Computed values

formula & space group & case & method & remark & result & experiment \\
\hline
RbMgBO3 & P63/mmc & neutral Rb vacancy, 36-atom cell, from the pure elements & LDA & doubtful: it includes the strain energy of another functional's geometry & formation energy 3.79 eV & - \\
hexagonal lithium borocarbide(11$\bar{2}$0) surface & P6$_3$/mmc & 6.9 Å film & PBE0@PBE & - & ionisation energy 5.10 eV & - \\
hcp lithium(0001) surface & - & 20.0 Å film & revPBE & - & electron work function 3.32 eV & Li (bcc, Im-3m): work function = 2.93 eV (298 K) \\
δ′-niobium nitride(11$\bar{2}$0) surface & P6$_3$/mmc & 6.0 Å film & PET-MAD-S 1.6 (machine-learned potential) & - & surface energy σ 2.63 J m⁻² & - \\
tetragonal ThRh$_2$Si$_2$(1 0 0) surface & I4/mmm & 4.1 Å film & PBEsol & - & electron work function 4.47 eV & - \\
BaSn & Cmcm & (001) surface, 11.8 Å film & SevenNet-l3i5 (machine-learned potential) & - & surface energy σ 0.31 J m⁻² & - \\
orthorhombic WMo & Pmm2 & vanadium-for-W substitution (site 3 of 4), 1 in 16 & SevenNet-0 (machine-learned potential) & - & ΔE$_{sub}$ -0.47 eV & - \\
tetragonal HfZrCN & P4/mmm & - & SevenNet-0 (machine-learned potential) & - & C$_{44}$ 107.4 GPa; polycrystalline Poisson's ratio ν (Hill average) 0.283; v$_L$ (polycrystal) 6.543 km/s; transverse elastic wave velocity in the polycrystal 3.602 km/s; Debye temperature from elastic constants 515.7 K & - \\
Co & - & (111) film, about 8 Å thick, with Ag for the outermost Co & PBEsol & - & magnetic moment 0.82 μB/atom & - \\
tetragonal PbZrS$_2$F$_2$ & P4mm & - & LDA & - & atomic volume 16.1 Å³/atom & - \\
monoclinic Pb$_5$S$_2$Se$_3$ & C2/m & - & PET-OMAD-S (machine-learned potential) & - & atomic volume 27.3 Å³/atom & - \\
NaH & Fm-3m & Mg substituting for Na, 1 in 16 & r²SCAN & - & ΔE$_{sub}$ 1.80 eV & - \\
strontiofluorite (strontium fluoride) & - & (1 1 1) face, 16.6 Å film & WC & doubtful: it includes the strain energy of another functional's geometry & surface energy σ 0.36 J m⁻² & surface energy = 0.356 J/m² (single crystal, (111) face, cleavage) \\
trigonal MnZnS$_2$ & P3m1 & point defect Ag$_\text{Mn}$, 1 in 9 & PBEsol & not the ground state & net μ$_{spin}$ per cell 39 μ_B; maximum local spin moment 4.132 μ_B & - \\
rhombohedral magnesium silicon nitride(11$\bar{2}$0) surface & R$\bar{3}$m & 4.2 Å film & PBE & - & ionisation energy 4.07 eV & - \\
4H-silver(0001) surface & - & 16.4 Å film & PBEsol & - & density of states N(E) averaged over approximately E$_F$ ± 0.2 eV 0.291 states/eV per atom & - \\
MgZnO2 & - & (11-20) film, about 8 Å thick ({110} on the underlying cubic axes), with Ni for the outermost Mg & PBEsol & - & ionisation energy 5.17 eV & - \\
hexagonal MoSeTe & P$\bar{6}$m2 & point defect Fe$_\text{Mo}$ (next to 6 Se), 1 in 8 & SevenNet-l3i5 (machine-learned potential) & doubtful: it includes the strain energy of another functional's geometry & ΔE$_{sub}$ 1.31 eV & - \\
rhombohedral Ga$_2$Al$_3$P$_4$As & R3m & - & PBEsol & - & atomic volume 20.8 Å³/atom & - \\
monoclinic MgZn$_2$O$_3$ & Cm & point defect Al$_\text{Zn}$ (site 2 of 4), 1 in 12 & PET-OMat-S+D3(BJ) (machine-learned potential) & - & ΔE$_{sub}$ -2.93 eV & - \\
hexagonal Zn$_2$SSe(10$\bar{1}$0) surface & P6$_3$mc & 13.4 Å film & PBE0@PBE & - & conduction band minimum below the vacuum level 3.22 eV & - \\
chromium oxybromide & - & 2D sheet & PBE+U & - & ionisation energy 6.11 eV & - \\
cubic ScTaReZn & F$\bar{4}$3m & point defect Sc$_\text{Re}$[0], 32-atom cell, from the pure elements & MACE-MPA-0 (machine-learned potential) & - & formation energy 1.50 eV & - \\
tetragonal Li$_2$ScInO$_4$ & I$\bar{4}$m2 & - & PBEsol & - & atomic volume 10.5 Å³/atom & - \\